r²SCAN+rVV10 gives InCl3 adsorbed at the bare (-111) face of monoclinic HfO2 (non-dissociative adsorption, θ = 0.76 nm⁻²) a shortest bond from adsorbate Cl to surface Hf of 2.70 Å, a shortest bond from adsorbate In to surface O of 2.04 Å and a largest change in In-Cl bond length on adsorption of 0.170 Å.